First-principles data

According to PBEsol, the band of the wag of SiH2 bonded to Ge and Si (one mode per cell) at the reacting site after the step Si2H6(g) → Si2H5* + H* (at the two atoms of one dimer (bare Si and bare Ge)) on otherwise H-covered Si(001)-2×1 (2.4 nm² cell) (remark: the product may have lower forms) has a harmonic wavenumber of 647 cm-1.
At the rev-vdW-DF2 level, the band of the rock of CH3 bonded to O (4 modes per cell) at the reacting site after the step O-H* + Si(nPr)(OMe)3 → O-Si(nPr)(OMe)2* + MeOH on amorphous SiO2 with 4.1 OH/nm² (1.5 nm² cell) (remark: such values missed their lab check in r2SCAN+rVV10; one small patch, and a learned potential made the glass; the product may have lower forms) shows a harmonic wavenumber (intensity-weighted mean) of 1160 cm-1.